DFT results

| formula | space group | method | calculated band gap [eV] |
|---|---|---|---|
| Pb2O3 | Pnma | HISS | 1.44 |
| In2TiO3 | Pnma | DFT-r2SCAN | 1.34 |
| RbICl6 | R-3m | DFT-HSE06 | 2.87 |
| InBP2 | R3m | HISS | 0.83 |